First-principles data

transition-state theory on optB88-vdW//r²SCAN+rVV10 predicts that the reaction [C6H4N3]* + HfCp(NMe2)3 → NMe2* + [C6H4N3]Hf(C5H5)(NMe2)2* (HfCp(NMe2)3 = (cyclopentadienyl)tris(dimethylamido)hafnium) at a full inhibitor layer of benzotriazole (bound by benzotriazole → C6H4N3* + ½ H2; 4.7 per nm²) on bare Cu(111) (1.48 nm² cell, gas at 10 Pa) (remark: not checked against measurements; a structure isn't fully relaxed; a surface atom is drawn up, over an unknown barrier; from a constrained structure, not a true saddle; the final products' energy is unknown; with estimated vibrations) has a log10 of the net rate per site in s⁻¹, ignoring competing reactions (150 °C) of -75.8, a log10 of the net rate per site in s⁻¹, ignoring competing reactions (250 °C) of -62.4 and a log10 of the net rate per site in s⁻¹, ignoring competing reactions (350 °C) of -53.2.
transition-state theory on r²SCAN+rVV10 predicts that the reaction Ru(EtCp)2 → C14H17Ru* + H* (by C-H scission; Ru(EtCp)2 = bis(ethylcyclopentadienyl)ruthenium) at a full inhibitor layer of ethanol (bound by EtOH → C2H5O* + ½ H2; 6.7 per nm²) on W(110) (clean surface) (surface cell area 1.48 nm², p = 10 Pa) (remark: not checked against measurements; an unconfirmed saddle; assumes that the H is carried off; with estimated vibrations) has a log10 of the net rate per site in s⁻¹, ignoring competing reactions (150 °C) of -17.3, a log10 of the net rate per site in s⁻¹, ignoring competing reactions (250 °C) of -14.3 and a log10 of the net rate per site in s⁻¹, ignoring competing reactions (350 °C) of -12.3.
transition-state theory on rev-vdW-DF2//r²SCAN+rVV10 gives the reaction [C11H19O2]* + MoCl5 → Cl* + [C11H19O2]MoCl4 at a full inhibitor layer of 2,2,6,6-tetramethyl-3,5-heptanedione (enol) (bound by Hthd + OH* → C11H19O2* + H2O; 1.4 per nm²) on amorphous SiO<sub>2</sub> with 4.1 OH/nm² (surface cell area 1.45 nm², p = 10 Pa) (remark: not checked against measurements; from a constrained structure, not a true saddle; one patch of a glass that a learned potential made; the final products' energy is unknown; the reference layer relaxed to a lower form; the slab has a lower form; with estimated vibrations) a log10 of the net rate per site in s⁻¹, ignoring competing reactions (250 °C) of -33.5, a log10 of the net rate per site in s⁻¹, ignoring competing reactions (400 °C) of -26.4 and a log10 of the net rate per site in s⁻¹, ignoring competing reactions (550 °C) of -21.9.
transition-state theory on rev-vdW-DF2//r²SCAN+rVV10 predicts that the reaction Ru(PhEt)(Et-chd) → Ru(PhEt)* + Et-chd* (Ru(PhEt)(Et-chd) = (1-ethyl-1,4-cyclohexadiene)(ethylbenzene)ruthenium) at a full inhibitor layer of acetylacetone (enol) (bound by Hacac → C5H7O2* + ½ H2; 2.5 per nm²) on Ru(0001) (clean surface) (surface cell area 1.57 nm², p = 10 Pa) (remark: not checked against measurements; from a constrained structure, not a true saddle; the final products' energy is unknown; the inhibitors move aside, over an unknown barrier; with estimated vibrations) has a log10 of the net rate per site in s⁻¹, ignoring competing reactions (150 °C) of -37.3, a log10 of the net rate per site in s⁻¹, ignoring competing reactions (250 °C) of -30.2 and a log10 of the net rate per site in s⁻¹, ignoring competing reactions (350 °C) of -25.4.
transition-state theory on r²SCAN+rVV10 predicts that the reaction OH* + OctSH → C8H17S* + H2O (OctSH = 1-octanethiol) on amorphous Al<sub>2</sub>O<sub>3</sub> with 7.2 OH/nm² (surface cell area 2.22 nm², p = 10 Pa) (remark: this method missed its lab check on sticking probabilities; a lower path may exist; one patch of a glass that a learned potential made; the slab has a lower form) has a log10 of the net rate per site in s⁻¹, ignoring competing reactions (150 °C) of -1.2, a log10 of the net rate per site in s⁻¹, ignoring competing reactions (250 °C) of -1.5, a log10 of the net rate per site in s⁻¹, ignoring competing reactions (350 °C) of -1.8 and a log10 of the net rate per site in s⁻¹, ignoring competing reactions (450 °C) of -2.0.
transition-state theory on ωB97M-V//r²SCAN+rVV10 gives the reaction N-H* + Ru(EtCp)2 → N-Ru(EtCp)* + EtCpH (Ru(EtCp)2 = bis(ethylcyclopentadienyl)ruthenium) at a full inhibitor layer of HCOOH (bound by HCOOH + NH2* → CHO2* + NH3; 4.3 per nm²), less one molecule per cell, on NH<sub>2</sub>/NH-terminated amorphous Si<sub>3</sub>N<sub>4</sub> (4.3 NH<sub>2</sub>/nm², 4.3 NH/nm²) (surface cell area 1.16 nm², p = 10 Pa) (remark: not checked against measurements; an unconfirmed saddle; crowded by its periodic images; its edge-sharing tetrahedra may be unusually reactive; one patch of a glass that a learned potential made; the separated products may be too high; the slab has a lower form; with estimated vibrations) a log10 of the net rate per site in s⁻¹, ignoring competing reactions (150 °C) of -26.8, a log10 of the net rate per site in s⁻¹, ignoring competing reactions (250 °C) of -21.9 and a log10 of the net rate per site in s⁻¹, ignoring competing reactions (350 °C) of -18.6.
transition-state theory on ωB97M-V//r²SCAN+rVV10 predicts that the reaction CF3COOH → O2CCF3* + H* on amorphous HfO<sub>2</sub> with 6.7 OH/nm² (surface cell area 1.19 nm², p = 10 Pa) (remark: r2SCAN+rVV10 missed its lab check on sticking probabilities; no saddle was found; one patch of a glass that a learned potential made; other bonds change too; the product can fall back, so it assumes a further step that takes 1 s) has a log10 of the net rate per site in s⁻¹, ignoring competing reactions (150 °C) of 4.4, a log10 of the net rate per site in s⁻¹, ignoring competing reactions (250 °C) of 2.3, a log10 of the net rate per site in s⁻¹, ignoring competing reactions (350 °C) of -0.3 and a log10 of the net rate per site in s⁻¹, ignoring competing reactions (450 °C) of -2.1.
transition-state theory on HSE06-D3(BJ)//r²SCAN+rVV10 gives the reaction Ru(cymene)(chd) → C16H21Ru* + H* (by C-H scission; Ru(cymene)(chd) = (1,3-cyclohexadiene)(p-cymene)ruthenium) on amorphous WO3 with 4.1 OH per nm² (a model of tungsten's native oxide) (1.46 nm² cell, gas at 10 Pa) (remark: r2SCAN+rVV10 missed its lab check on sticking probabilities; a lower path may exist; an electron probably moves on adsorption; its electronic state is in doubt; one patch of a glass that a learned potential made; the adsorbed molecule is an ion; the product can fall back, so it assumes a further step that takes 1 s; with estimated vibrations) a log10 of the net rate per site in s⁻¹, ignoring competing reactions (150 °C) of -15.5, a log10 of the net rate per site in s⁻¹, ignoring competing reactions (250 °C) of -15.6, a log10 of the net rate per site in s⁻¹, ignoring competing reactions (350 °C) of -15.6 and a log10 of the net rate per site in s⁻¹, ignoring competing reactions (450 °C) of -15.7.